Computed values

According to r2SCAN+SOC, Bi$_2$GaHf$_6$ (#189) has a density of states within about 0.2 eV of the Fermi energy of 0.317 states/eV per atom.

According to DFT-PBEsol, a (001) slab of HfMo$_8$Nb$_2$ (#12) (6.9-Å-thick slab) has a density of states within about 0.2 eV of the Fermi energy of 1.045 states/eV per atom.

According to DFT-PBEsol, Ir$_3$MgV$_2$ (#123) has a density of states within about 0.2 eV of the Fermi energy of 0.937 states/eV per atom, a modulus of rigidity (Hill average) of 107.2 GPa, an E$_{VRH}$ of 276.0 GPa, an elastic modulus C$_{11}$ of 392.3 GPa, an elastic modulus C$_{12}$ of 117.2 GPa and an elastic modulus C$_{13}$ of 163.6 GPa.

At the DFT-r2SCAN level, the (10-10) surface of Sc2SbSe (R-3m) (10.2 Å film) shows a density of states within about 0.2 eV of the Fermi energy of 0.602 states/eV per atom.

According to DFT-HSE06, a (100) slab of CoNbP (#62) (9.1-Å-thick slab) has a density of states within about 0.2 eV of the Fermi energy of 0.371 states/eV per atom.

At the r2SCAN+rVV10+SOC level, a (100) slab of HfPtRuSi$_2$ (#119) (5.9-Å-thick slab) shows a density of states within about 0.2 eV of the Fermi energy of 0.661 states/eV per atom.

At the BEEF-vdW level, a (101) slab of GeSb$_2$Ti$_5$ (#140) (4.6-Å-thick slab) shows a density of states within about 0.2 eV of the Fermi energy of 1.353 states/eV per atom.

At the DFT-PBEsol level, a (110) slab of MnRh$_2$Zr (#225) (8.9-Å-thick slab) shows a density of states within about 0.2 eV of the Fermi energy of 0.541 states/eV per atom, a DOS spin polarization near E$_F$ of -8.80 % and a maximum local spin moment of 3.990 μB.

At the DFT-r2SCAN level, ordered YP$_{0.8}$Sb$_{0.2}$ (#166) shows a density of states within about 0.2 eV of the Fermi energy of 0.136 states/eV per atom.

At the HISS level, a (110) film of Pt4Pd5Zn4 (about 14 Å thick (on the ordered crystal's own axes), with Ni for the outermost Pt) shows a density of states within about 0.2 eV of the Fermi energy of 0.281 states/eV per atom and a DOS spin polarization near E$_F$ of -16.57 %.

At the DFT-HSE06 level, Co$_3$Fe$_2$Mn (#65) shows a density of states within about 0.2 eV of the Fermi energy of 0.359 states/eV per atom, a DOS spin polarization near E$_F$ of -38.15 % and a maximum local spin moment of 3.593 μB.

At the DFT (LDA) level, Cl$_2$Lu$_2$Pb (#166) shows a density of states within about 0.2 eV of the Fermi energy of 0.205 states/eV per atom.

At the DFT-r2SCAN level, the (001) surface of VW (P4/nmm) (12.2 Å film) shows a density of states within about 0.2 eV of the Fermi energy of 1.265 states/eV per atom.

At the DFT-PBEsol level, a (001) slab of IrRh$_8$ (#139) (3.8-Å-thick slab) shows a density of states within about 0.2 eV of the Fermi energy of 2.180 states/eV per atom.

At the DFT-HSE06 level, BaGe$_2$Sn$_2$ (#139) shows a density of states within about 0.2 eV of the Fermi energy of 0.349 states/eV per atom.

According to DFT-PBEsol, a (0001) slab of In$_4$Rh$_3$ (#166) (7.2-Å-thick slab) has a density of states within about 0.2 eV of the Fermi energy of 0.584 states/eV per atom.

At the DFT-r2SCAN level, the (100) surface of RuRhCo (I4mm) (9.2 Å film) shows a density of states within about 0.2 eV of the Fermi energy of 1.215 states/eV per atom, a DOS spin polarization near E$_F$ of -7.30 % and a maximum local spin moment of 2.027 μB.

According to DFT-PBEsol, a (11-20) slab of RhS$_2$Te (#166) (5.3-Å-thick slab) has a density of states within about 0.2 eV of the Fermi energy of 0.640 states/eV per atom.

At the DFT-r2SCAN level, a (11-20) slab of Al$_2$NiPd$_3$Zr$_2$ (#156) (8.4-Å-thick slab) shows a density of states within about 0.2 eV of the Fermi energy of 0.616 states/eV per atom.

According to DFT-HSE06, Mg4CuZn (I422) (remark: doubtful) has a density of states within about 0.2 eV of the Fermi energy of 0.258 states/eV per atom.

According to r2SCAN+SOC, a (110) slab of MoN$_2$Ti$_3$ (#12) (11.3-Å-thick slab) has a density of states within about 0.2 eV of the Fermi energy of 0.663 states/eV per atom.

According to DFT-HSE06, a thin (100)-oriented layer of Pd$_2$Sb$_2$Sr (film thickness ~14 Å) has a density of states within about 0.2 eV of the Fermi energy of 0.359 states/eV per atom.

According to DFT-HSE06, a (10-10) slab of IrLa$_2$ (#164) (14.6-Å-thick slab) has a density of states within about 0.2 eV of the Fermi energy of 0.808 states/eV per atom.

According to DFT-PBEsol, a (111) slab of Cd$_3$Zr (#221) (10.0-Å-thick slab) (remark: doubtful) has a density of states within about 0.2 eV of the Fermi energy of 0.829 states/eV per atom.

According to DFT-HSE06, Ag$_3$Al$_3$Cu$_2$ (#156) has a density of states within about 0.2 eV of the Fermi energy of 0.223 states/eV per atom.

According to DFT (LDA), a (100) slab of CoO$_6$PtSr$_2$ (#87) (7.9-Å-thick slab) has a density of states within about 0.2 eV of the Fermi energy of 0.668 states/eV per atom, a DOS spin polarization near E$_F$ of -35.10 % and a maximum local spin moment of 1.879 μB.

At the v2-sregTM level, Rh$_2$Zn (#139) shows a density of states within about 0.2 eV of the Fermi energy of 1.232 states/eV per atom and a mean magnitude of the group velocity on the Fermi surface of 2.918 10⁵ m/s.

At the DFT (LDA) level, AgCu$_3$ (#129) shows a density of states within about 0.2 eV of the Fermi energy of 0.287 states/eV per atom.

At the r2SCAN-L level, Mg$_2$RhSr (#160) shows a density of states within about 0.2 eV of the Fermi energy of 0.486 states/eV per atom and a mean magnitude of the group velocity on the Fermi surface of 5.023 10⁵ m/s.

At the DFT-HSE06 level, a (001) slab of C$_3$Sc$_2$W$_2$ (#12) (10.3-Å-thick slab) shows a density of states within about 0.2 eV of the Fermi energy of 0.515 states/eV per atom.

At the DFT-r2SCAN level, the (100) surface of SrZnGa (Imm2) (6.9 Å film) shows a density of states within about 0.2 eV of the Fermi energy of 0.664 states/eV per atom.

At the DFT-PBEsol level, a thin (001)-oriented layer of CaGe$_4$In$_2$Ir$_4$ (slab thickness of about 13 Å, indexed in the ordered cell, Ge atoms nearest the surface replaced with Pb) shows a density of states within about 0.2 eV of the Fermi energy of 0.416 states/eV per atom.